AgZnAlF₆ (silver zinc aluminum fluoride) in P3̄1c, #163, mobile holes (h⁺) | r2SCAN with spin–orbit coupling (remark: The holes are so heavy that they may hop rather than move in bands, which the calculation assumes) | Seebeck coefficient at 300 K and a carrier concentration of 1e+18 cm⁻³ 812 μV/K | Seebeck coefficient at 300 K and a carrier concentration of 1e+19 cm⁻³ 614 μV/K | Seebeck coefficient at 300 K and a carrier concentration of 1e+20 cm⁻³ 415 μV/K | Seebeck coefficient at 300 K and a carrier concentration of 1e+21 cm⁻³ 215 μV/K
stannite Cu₂CdSnSe₄ in I4̄2m, #121, electrons in the conduction band | r2SCAN with spin–orbit coupling (remark: The undoped crystal's own electrons and holes change the coefficient by 10 μV/K or more up to 10¹⁸ per cm³ at 300 K, up to 10¹⁹ at 600 K and up to 10¹⁹ at 900 K, and the second set's often at heavier doping and lower temperature too. Those values hang on the gap, and on giving electrons and holes the same relaxation time. r2SCAN can close a real gap) | Seebeck coefficient at 300 K and a carrier concentration of 1e+18 cm⁻³ -77 μV/K | Seebeck coefficient at 300 K and a carrier concentration of 1e+19 cm⁻³ -55 μV/K | Seebeck coefficient at 300 K and a carrier concentration of 1e+20 cm⁻³ -41 μV/K
Ba2TeF2 in I4/mmm, electrons | HSE06 with spin–orbit coupling | Seebeck coefficient at 300 K and a carrier concentration of 1e+18 cm⁻³ -445 μV/K | Seebeck coefficient at 300 K and a carrier concentration of 1e+19 cm⁻³ -252 μV/K | Seebeck coefficient at 300 K and a carrier concentration of 1e+20 cm⁻³ -96 μV/K | Seebeck coefficient at 300 K and a carrier concentration of 1e+21 cm⁻³ -32 μV/K
α-PbO2-type GeO₂ in Pbcn, #60, mobile holes (h⁺) | r2SCAN with spin–orbit coupling | Seebeck coefficient at 300 K and a carrier concentration of 1e+18 cm⁻³ 686 μV/K | Seebeck coefficient at 300 K and a carrier concentration of 1e+19 cm⁻³ 488 μV/K | Seebeck coefficient at 300 K and a carrier concentration of 1e+20 cm⁻³ 296 μV/K | Seebeck coefficient at 300 K and a carrier concentration of 1e+21 cm⁻³ 141 μV/K
Rb₂Pd(NO₂)₂Cl₂ in Cmce, #64, mobile holes (h⁺) | HSE06 with spin–orbit coupling | Seebeck coefficient at 300 K and a carrier concentration of 1e+18 cm⁻³ 693 μV/K | Seebeck coefficient at 300 K and a carrier concentration of 1e+19 cm⁻³ 495 μV/K | Seebeck coefficient at 300 K and a carrier concentration of 1e+20 cm⁻³ 296 μV/K | Seebeck coefficient at 300 K and a carrier concentration of 1e+21 cm⁻³ 97 μV/K
Al₅P₃Se₃ in Pmm2, #25, mobile holes (h⁺) | r2SCAN with spin–orbit coupling | Seebeck coefficient at 300 K and a carrier concentration of 1e+18 cm⁻³ 559 μV/K | Seebeck coefficient at 300 K and a carrier concentration of 1e+19 cm⁻³ 360 μV/K | Seebeck coefficient at 300 K and a carrier concentration of 1e+20 cm⁻³ 166 μV/K | Seebeck coefficient at 300 K and a carrier concentration of 1e+21 cm⁻³ 33 μV/K
PtSnSe₄ (platinum tin selenide) in P2/m, #10, mobile holes (h⁺) | HSE06 with spin–orbit coupling | Seebeck coefficient at 300 K and a carrier concentration of 1e+18 cm⁻³ 430 μV/K | Seebeck coefficient at 300 K and a carrier concentration of 1e+19 cm⁻³ 237 μV/K | Seebeck coefficient at 300 K and a carrier concentration of 1e+20 cm⁻³ 83 μV/K | Seebeck coefficient at 300 K and a carrier concentration of 1e+21 cm⁻³ 21 μV/K
GeF₃ in Fm3̄m, #225, mobile holes (h⁺) | r2SCAN with spin–orbit coupling | Seebeck coefficient at 300 K and a carrier concentration of 1e+18 cm⁻³ 717 μV/K | Seebeck coefficient at 300 K and a carrier concentration of 1e+19 cm⁻³ 518 μV/K | Seebeck coefficient at 300 K and a carrier concentration of 1e+20 cm⁻³ 320 μV/K | Seebeck coefficient at 300 K and a carrier concentration of 1e+21 cm⁻³ 121 μV/K